HSE06 run on In2CO (I-42d) finished: energy of formation = -0.16 eV per atom
r2SCAN run on TiSnS2Te2 (No. 5) finished: energy of formation = -0.60 eV per atom
r2SCAN run on Li2LaRhO4 (No. 10) finished: energy of formation = -2.10 eV per atom
LDA run on Zr2AuC (No. 194) finished: energy of formation = -0.73 eV per atom
r2SCAN run on Lu2SiSe (R-3m) finished: energy of formation = -1.39 eV per atom
r2SCAN+rVV10 run on Cs3AuI2 (No. 139) finished: energy of formation = -1.37 eV per atom
PET-MAD-S 1.6 (machine-learned potential) run on Cd3MgSe3Te (No. 156) finished: energy of formation = -0.85 eV per atom
r2SCAN+rVV10 run on W2MnSe4Te2 (No. 156) (remark: not the ground state) finished: energy of formation = -0.44 eV per atom
PBEsol run on MnCoRuSn (No. 47) finished: energy of formation = 0.01 eV per atom
LDA run on KInRuH6 (No. 149) finished: energy of formation = -0.32 eV per atom
r2SCAN-L run on MoSiC2 (No. 160) (remark: doubtful: it includes the strain energy of another functional's geometry) finished: energy of formation = 0.22 eV per atom
optPBE-vdW run on Mg2Zn2Se3Te (No. 8) (remark: doubtful: it includes the strain energy of another functional's geometry) finished: energy of formation = -0.94 eV per atom
PBEsol run on Na2Mg2Si2O7 (No. 162) finished: energy of formation = -2.66 eV per atom
PET-OMat-S (machine-learned potential) run on NbW2AlN4 (P3m1) finished: energy of formation = -0.54 eV per atom
RPA@r2SCAN run on TaIr2In (No. 225) (remark: doubtful: it includes the strain energy of another functional's geometry) finished: energy of formation = -0.28 eV per atom
N12 run on Nb4GeSiN2 (P-6m2) finished: energy of formation = -0.81 eV per atom
r2SCAN+rVV10 run on GeSb2Se4 (R-3m) finished: energy of formation = -0.24 eV per atom
HSE06 run on LaLuSe3 (No. 62) finished: energy of formation = -2.18 eV per atom
BLYP run on barium metatantalate (BaTa2O6) (No. 162) finished: energy of formation = -3.37 eV per atom
PBEsol run on LaAgSe2 (P2/m) finished: energy of formation = -1.25 eV per atom
WC run on NaGeAs (No. 186) finished: energy of formation = -0.29 eV per atom
BEEF-vdW run on FeIr2Al3 (No. 123) finished: energy of formation = -0.78 eV per atom
r2SCAN-L run on B6N2P2SbAs (No. 1) (remark: doubtful: it includes the strain energy of another functional's geometry) finished: energy of formation = -0.16 eV per atom
r2SCAN run on SrNi2In3 (P6/mmm) finished: energy of formation = -0.26 eV per atom